Computed values

DFT (PBEsol) predicts that InGa2Al2Sb5 [I-4m2] has a formation energy of -0.09 eV per atom.
DFT (r2SCAN) gives KRbRuO2Cl4 [I-4m2] a formation energy of -1.42 eV per atom.
r²SCAN+SOC gives Ru2AgCu5 [P4/mmm] a formation energy of 0.28 eV per atom.
PET-OMAD-S (machine-learned potential) predicts that Si5CGe4 [I-4m2] has a formation energy of 0.18 eV per atom.